Calculated properties

According to HISS, interstitial C next to interstitial H in 4H-SiC (P63mc) (net spin 0 μB at charge +1 and 1 μB at charge 0) (remark: such values missed their lab check) has a vertical emission energy if radiative (electron capture at charge +1) of 1.61 eV, a vertical photoionization energy (electron release from charge 0) of 2.65 eV, a vertical emission energy if radiative (hole capture at charge 0) of 1.03 eV and a vertical photoionization energy (hole release from charge +1) of 2.07 eV. At the DD-r2SCAN level, N on O's site in HfSiO4 (I41/amd) (net spin 2 μB at charge +3 and 1 μB at charge +2, in a metastable form at charge +2) (remark: one charge is never the lowest (negative U); the same atoms are lower as another defect; the spin is unsure; such values missed their lab check) shows a vertical emission energy if radiative (electron capture at charge +3) of 4.06 eV, a vertical photoionization energy (electron release from charge +2) of 7.97 eV, a vertical emission energy if radiative (hole capture at charge +2) of 0.62 eV and a vertical photoionization energy (hole release from charge +3) of 4.53 eV. According to DFT-HSE06, interstitial Cu in α-Al2O3 (R-3c) (net spin 2 μB at charge +3 and 1 μB at charge +2) (remark: such energies were too low in their lab check) has a vertical emission energy if radiative (electron capture at charge +3) of 6.03 eV and a vertical photoionization energy (hole release from charge +3) of 2.08 eV. According to DFT-HSE06, B on Si's site next to C on Si's site in beta-Si3N4 (P63/m) (net spin 2 μB at charge +1 and 1 μB at charge 0, in a metastable form at charge +1) (remark: such energies were too low in their lab check) has a vertical emission energy if radiative (electron capture at charge +1) of 4.43 eV and a vertical photoionization energy (hole release from charge +1) of 1.34 eV. According to DFT-HSE06, a vacancy of O next to a vacancy of Zr in HfZrO4 (Pc) (on the O site with 1 Hf + 2 Zr neighbours at a mean 2.11 Å, net spin 1 μB at charge +1 and 0 μB at charge 0, in a metastable form at charge +1) (remark: such energies were too low in their lab check) has a vertical emission energy if radiative (electron capture at charge +1) of 3.25 eV. According to DFT-HSE06, platinum incorporated on the germanium sublattice (Pt_Ge) in rutile GeO₂ (P4₂/mnm) (net magnetization 1 μB (q = +1), 0 μB (q = 0)) (remark: such energies were too low in their lab check) has a vertical emission energy if radiative (electron capture at charge +1) of 2.56 eV and a vertical photoionization energy (hole release from charge +1) of 1.21 eV. At the DD-r2SCAN level, calcium incorporated on the gallium sublattice next to a gallium vacancy (Ca_Ga–V_Ga) in beta-Ga₂O₃ (C2/m) (4-fold O-coordinated Ga site (mean distance 1.84 Å) and 6-fold O-coordinated Ga site (mean distance 2.00 Å), total magnetic moment 1 μB for q = +1 and 2 μB for q = 0) (remark: the same atoms are lower as another defect; the spin is unsure; may be a broken-symmetry spin state; such values missed their lab check) shows a vertical emission energy if radiative (electron capture at charge +1) of 2.23 eV and a vertical photoionization energy (electron release from charge 0) of 5.02 eV. According to DD-r2SCAN, bismuth incorporated on the tin sublattice (Bi_Sn) in rutile SnO₂ (P4₂/mnm) (net magnetization 1 μB (q = 0), 0 μB (q = -1)) (remark: such values missed their lab check) has a vertical emission energy if radiative (electron capture at charge 0) of 0.10 eV, a vertical photoionization energy (electron release from charge -1) of 1.78 eV, a vertical emission energy if radiative (hole capture at charge -1) of 2.21 eV and a vertical photoionization energy (hole release from charge 0) of 3.89 eV. According to HISS, an oxygen divacancy (V_O–V_O) in quartz (SiO₂) (P3₂21) (net magnetization 0 μB (q = +2), 1 μB (q = +1)) (remark: one charge is never the lowest (negative U); an unsure charge correction; such values missed their lab check) has a vertical emission energy if radiative (electron capture at charge +2) of 2.87 eV, a vertical photoionization energy (electron release from charge +1) of 6.42 eV, a vertical emission energy if radiative (hole capture at charge +1) of 2.56 eV and a vertical photoionization energy (hole release from charge +2) of 6.10 eV. According to DFT-r2SCAN, N on O's site next to a vacancy of O in monoclinic HfO2 (P21/c) (on the O site with 4 Hf neighbours at a mean 2.20 Å and the O site with 3 Hf neighbours at a mean 2.08 Å, net spin 1 μB at charge +2 and 0 μB at charge +1, in a metastable form at charge +2) (remark: one charge is never the lowest (negative U); such energies were too low in their lab check) has a vertical emission energy if radiative (electron capture at charge +2) of 3.26 eV. At the DFT-HSE06 level, Re on Ti's site in rutile TiO2 (P42/mnm) (net spin 3 μB at charge 0 and 4 μB at charge -1) (remark: the spin is unsure; depends on the cell's size; the host also self-traps holes; such energies were too low in their lab check) shows a vertical emission energy if radiative (hole capture at charge -1) of 2.22 eV. According to HISS, interstitial carbon next to an interstitial hydrogen atom (Cᵢ–Hᵢ) in C (Fd3̄m) (net magnetization 0 μB (q = +1), 1 μB (q = 0)) (remark: such values missed their lab check) has a vertical emission energy if radiative (electron capture at charge +1) of 4.60 eV, a vertical photoionization energy (electron release from charge 0) of 4.83 eV, a vertical emission energy if radiative (hole capture at charge 0) of 1.19 eV and a vertical photoionization energy (hole release from charge +1) of 1.42 eV. According to DD-r2SCAN, selenium on the zinc site (Se_Zn) in zinc-blende ZnSe (F4̄3m) (net magnetization 0 μB (q = +2), 1 μB (q = +1)) (remark: a lower electronic state was found; such values missed their lab check) has a vertical emission energy if radiative (electron capture at charge +2) of 1.58 eV and a vertical photoionization energy (hole release from charge +2) of 1.23 eV. According to DFT-HSE06, nitrogen incorporated on the oxygen sublattice (N_O) in A-La₂O₃ (μ_tot(q = +7) = 0 μB, μ_tot(q = +6) = 1 μB, q = +6 in a metastable atomic configuration) (remark: it has rearranged away from the named sites; one charge is never the lowest (negative U); an unsure charge correction; such energies were too low in their lab check) has a vertical emission energy if radiative (electron capture at charge +7) of 0.38 eV and a vertical photoionization energy (electron release from charge +6) of 2.70 eV. At the DD-r2SCAN level, molybdenum incorporated on the indium sublattice (Mo_In) in cubic InP (F4̄3m) (net magnetization 2 μB (q = +1), 1 μB (q = 0)) (remark: such values missed their lab check) shows a vertical emission energy if radiative (electron capture at charge +1) of 0.24 eV, a vertical photoionization energy (electron release from charge 0) of 0.43 eV, a vertical emission energy if radiative (hole capture at charge 0) of 1.05 eV and a vertical photoionization energy (hole release from charge +1) of 1.24 eV. According to DFT-r2SCAN, Mg on B's site in h-BN (P63/mmc) (net spin 2 μB at charge +1 and 1 μB at charge 0) (remark: it has rearranged away from the named sites; such energies were too low in their lab check) has a vertical emission energy if radiative (electron capture at charge +1) of 3.73 eV, a vertical photoionization energy (electron release from charge 0) of 4.73 eV, a vertical emission energy if radiative (hole capture at charge 0) of 0.06 eV and a vertical photoionization energy (hole release from charge +1) of 1.05 eV. At the HISS level, a vacancy of La in rhombohedral LaAlO3 (R-3c) (net spin 1 μB at charge -2 and 0 μB at charge -3) (remark: such values missed their lab check) shows a vertical emission energy if radiative (electron capture at charge -2) of 3.36 eV and a vertical photoionization energy (hole release from charge -2) of 2.80 eV. At the DFT-HSE06 level, a vacancy of Zr in ZrSiO4 (I41/amd) (net spin 1 μB at charge -1 and 0 μB at charge -2) (remark: one charge is never the lowest (negative U); such energies were too low in their lab check) shows a vertical emission energy if radiative (electron capture at charge -1) of 3.45 eV, a vertical photoionization energy (electron release from charge -2) of 6.09 eV, a vertical emission energy if radiative (hole capture at charge -2) of 0.37 eV and a vertical photoionization energy (hole release from charge -1) of 3.01 eV. According to DFT-HSE06, interstitial Ga in zinc-blende GaP (F-43m) (net spin 1 μB at charge 0 and 0 μB at charge -1) (remark: one charge is never the lowest (negative U); such energies were too low in their lab check) has a vertical emission energy if radiative (electron capture at charge 0) of 0.31 eV, a vertical photoionization energy (electron release from charge -1) of 0.82 eV, a vertical emission energy if radiative (hole capture at charge -1) of 1.44 eV and a vertical photoionization energy (hole release from charge 0) of 1.95 eV. At the HISS level, tin incorporated on the yttrium sublattice (Sn_Y) in cubic Y₂O₃ (Ia3̄) (Y site with O coordination number 6 and average bond distance 2.28 Å, supercell moment 1 μB for charge 0, 0 μB for charge -1) (remark: one charge is never the lowest (negative U); such values missed their lab check) shows a vertical emission energy if radiative (electron capture at charge 0) of 0.73 eV and a vertical photoionization energy (electron release from charge -1) of 3.77 eV. At the DD-r2SCAN level, interstitial Al in wurtzite AlN (P63mc) (net spin 1 μB at charge +2 and 0 μB at charge +1) (remark: one charge is never the lowest (negative U); such values missed their lab check) shows a vertical emission energy if radiative (electron capture at charge +2) of 1.20 eV, a vertical photoionization energy (electron release from charge +1) of 3.87 eV, a vertical emission energy if radiative (hole capture at charge +1) of 2.78 eV and a vertical photoionization energy (hole release from charge +2) of 5.45 eV. According to DFT-r2SCAN, iridium incorporated on the indium sublattice (Ir_In) in c-In₂O₃ (In site with O coordination number 6 and average bond distance 2.18 Å, supercell moment 1 μB for charge +1, 0 μB for charge 0) (remark: the host also self-traps holes; such energies were too low in their lab check) has a vertical emission energy if radiative (hole capture at charge 0) of 0.95 eV. According to DFT-HSE06, Au on Zr's site in monoclinic ZrO2 (P21/c) (net spin 0 μB at charge -1 and 1 μB at charge -2) (remark: the host also self-traps holes; such energies were too low in their lab check) has a vertical emission energy if radiative (hole capture at charge -2) of 1.99 eV and a vertical photoionization energy (hole release from charge -1) of 4.65 eV. At the HISS level, arsenic on the gallium site next to a gallium vacancy (As_Ga–V_Ga) in zinc-blende GaAs (net magnetization 2 μB (q = +1), 1 μB (q = 0)) (remark: the same atoms are lower as another defect; the spin is unsure; such values missed their lab check) shows a vertical emission energy if radiative (electron capture at charge +1) of 1.16 eV, a vertical photoionization energy (electron release from charge 0) of 1.66 eV, a vertical emission energy if radiative (hole capture at charge 0) of 0.06 eV and a vertical photoionization energy (hole release from charge +1) of 0.55 eV.